Crystal, System, Functional, Remark, "ΔE_HOMO relative to the polar Pca2_1 phase, aligned at the anions [eV]", "E_CBM − E_CBM(polar Pca21 phase), aligned at the anions [eV]"
"Tm-doped m-HfO₂ (P21/c), 12.5 cat% Tm, with 3.12% compensating O vacancies", "zero external stress, random alloy modelled by one Hf₂₈Tm₄O₆₂ SQS", HSE06 on r2SCAN+rVV10 geometries, not checked against measurements; 4f levels left out, -0.02, -0.19
"holmium-doped ZrO₂, antipolar orthorhombic phase (Pbca), 18.8% of cation sites doped, 4.69% of oxygen sites vacant as compensation", "zero external stress, random alloy modelled by one Zr₂₆Ho₆O₆₁ SQS", HSE06 on r2SCAN+rVV10 geometries, not checked against measurements; the polar phase is strongly distorted; a more distorted form of the stress-free polar phase is lower; the antipolar phase is strongly distorted; a more distorted form of the stress-free antipolar phase is lower; 4f levels left out, -0.01, -0.02
"P42/nmc-phase ZrO₂ whose cation sites are 6.25% Eu and whose O sites are 1.56% vacant, the vacancies compensating the dopant", "zero external stress, random alloy modelled by one Zr₃₀Eu₂O₆₃ SQS", HSE06 on r2SCAN+rVV10 geometries, not checked against measurements; 4f levels left out, -0.14, 0.43
HfO₂ with the monoclinic P21/c structure and dual cation substitution by Mg (3.12%) and Ta (6.25%), "zero external stress, random alloy modelled by one Hf₂₉Ta₂MgO₆₄ SQS", HSE06 on r2SCAN+rVV10 geometries, not checked against measurements, 0.02, -0.10
antipolar orthorhombic (Pbca) Hf₀.₅Zr₀.₅O₂ co-doped with 3.12 cat.% Y and 3.12 cat.% P, "zero external stress, random alloy modelled by one Hf₁₅Zr₁₅YPO₆₄ SQS", HSE06 on r2SCAN+rVV10 geometries, not checked against measurements, 0.01, -0.07
"Tb-doped m-ZrO₂ (P21/c), 12.5 cat% Tb, with 3.12% compensating O vacancies", "zero external stress, random alloy modelled by one Zr₂₈Tb₄O₆₂ SQS", HSE06 on r2SCAN+rVV10 geometries, not checked against measurements; a more distorted form of the stress-free polar phase is lower; 4f levels left out, -0.05, 0.04
"scandium-doped Hf₀.₂₅Zr₀.₇₅O₂, antipolar orthorhombic phase (Pbca), 12.5% of cation sites doped, 3.12% of oxygen sites vacant as compensation", "zero external stress, random alloy modelled by one Zr₂₁Hf₇Sc₄O₆₂ SQS", HSE06 on r2SCAN+rVV10 geometries, not checked against measurements, -0.10, -0.08
Hf₀.₇₅Zr₀.₂₅O₂ in the orthorhombic Pbcn structure with 3.12% Ba on the cation sublattice and 1.56% charge-compensating vacancies on the O sublattice, "zero external stress, random alloy modelled by one Hf₂₃Zr₈BaO₆₃ SQS", HSE06 on r2SCAN+rVV10 geometries, not checked against measurements, -0.25, -0.06